Task: estimate the r2SCAN result for CsKZrF6 in P312 (-3% biaxial strain in the (10-10) plane).
Answer: orientationally averaged electronic relative permittivity ε$_{r}$,∞ 1.904 and static refractive index n(0) averaged over directions 1.380

Task: estimate the r2SCAN+SOC result for ordered Rb$_{0.5}$Li$_{0.5}$Br in Immm, no. 71.
Answer: hole effective mass (harmonic mean over directions) 1.220 mₑ

Task: estimate the r2SCAN+D3(BJ) result for ordered SnS$_{1.5}$Se$_{0.5}$ in P$\bar{1}$, no. 2 (+1.6% biaxial strain in the (100) plane, other dimensions held).
Answer: lowest optical-branch frequency at the BZ center (negative for an imaginary mode) 69.14 cm^-1

Task: estimate the r2SCAN result for In$_{4}$Mo in Im$\bar{3}$m, no. 229.
Answer: formation energy from the elements -0.06 eV per atom

Q: What does HSE06 give for Li2InGaSe4 in I-42m?
A: The conduction-band effective mass is 0.19 mₑ.

Task: estimate the MACE-MPA-0 (machine-learned potential) result for PbZnBeSiAs$_{4}$ in I$\bar{4}$, no. 82.
Answer: formation energy from the elements -0.08 eV per atom

Task: estimate the PBEsol result for GaLiBe$_{2}$Se$_{4}$ in I$\bar{4}$2m, no. 121.
Answer: hole effective mass (harmonic mean over directions) 0.405 mₑ, Hill shear modulus 31.27 GPa, E$_{Hill}$ 79.84 GPa, stiffness matrix element C11 85.58 GPa and stiffness matrix element C12 43.96 GPa

Task: estimate the r2SCAN result for TiSrBaSeS$_{3}$ in P2$_{1}$, no. 4 (remark: doubtful: the cell and its end members may not have kept one structure).
Answer: BaSrTiS$_{4}$–BaSrTiSe$_{4}$ mixing energy (P21/m endmembers as reference) 8.772 meV per atom

Task: estimate the HSE06 result for Co$_{7}$Rh in Fm$\bar{3}$m, no. 225 (remark: doubtful: the run may have ended in a false, metastable or unconverged electronic or spin state).
Answer: DOS near E$_{F}$ (about ±0.2 eV) 0.436 states/eV per atom, spin polarization near E$_{F}$ -51.53 % and largest atomic spin magnetic moment 2.080 μB

Task: estimate the HSE06 result for Ge2S2SeTe in P3m1 (remark: doubtful: it includes the strain energy of another functional's geometry).
Answer: formation energy from the elements -0.07 eV per atom

Q: What does GAM give for Al$_{2}$Ga$_{5}$P$_{3}$Sb$_{4}$ in R3m, no. 160?
A: The volume is 26.5 Å3/atom.

Q: What does B3LYP+SOC give for CdBa$_{2}$Sb$_{2}$ in Cmc2$_{1}$, no. 36?
A: The computed E$_{g}$ is 1.16 eV.

Q: What does r2SCAN give for Ca4PbO5 in I4/m (remark: without LO-TO splitting)?
A: The ω$_{max}$(Γ) is 417 cm^-1.

Task: estimate the HSE06 result for ordered V$_{5}$In$_{0.5}$Ga$_{0.5}$ in C2/m, no. 12.
Answer: DOS near E$_{F}$ (about ±0.4 eV) 0.547 states/eV per atom

Q: What does PBEsol give for AuAgK$_{2}$Cs$_{2}$Sb$_{2}$ in P$\bar{1}$, no. 2?
A: The formation energy from the elements is -0.43 eV per atom.

Q: What does PBEsol give for Sn2CGe in P-4m2 (remark: without LO-TO splitting)?
A: The ω$_{max}$(Γ) is 492 cm^-1.

Task: estimate the r2SCAN+rVV10 result for RuMn in R-3m (remark: not the ground state; doubtful).
Answer: volume 12.1 Å3/atom

Q: What does PBEsol+DMFT give for alpha-Sr2VO4 in I4/mmm (+2.4% biaxial strain in the (100) plane, other dimensions held)?
A: The long-time d-shell moment in the paramagnet (maximum over sites) is 0.735 μB, the largest instantaneous d-shell moment m$_{inst}$ is 1.581 μB and the effective mass enhancement is 2.244.

Q: What does PBEsol give for InTl$_{2}$H$_{3}$F$_{6}$ in C2/m, no. 12?
A: The conduction-band effective mass is 0.58 mₑ.

Task: estimate the HSE06 result for RuB in I41md.
Answer: volume 9.9 Å3/atom

Q: What does r2SCAN-L give for ordered AlP$_{0.5}$As$_{0.5}$ in R$\bar{3}$m, no. 166?
A: The computed E$_{g}$ is 0.00 eV.

Q: What does LDA give for Al$_{2}$Ti$_{5}$ in C2/m, no. 12?
A: The DOS near E$_{F}$ (about ±0.2 eV) is 1.023 states/eV per atom.

Task: estimate the r2SCAN result for Ga$_{2}$KF$_{7}$ in Cmmm, no. 65.
Answer: volume 12.1 Å3/atom

Task: estimate the MACE-MPA-0 (machine-learned potential) result for WSiO$_{4}$ in I4$_{1}$md, no. 109.
Answer: lowest optical-branch frequency at the BZ center (negative for an imaginary mode) 81.64 cm^-1